Re2Fe2TiSc (Imm2) by r²SCAN (remark: doubtful) → average nearest-neighbor distance around Re (CN = 6) 2.539 Å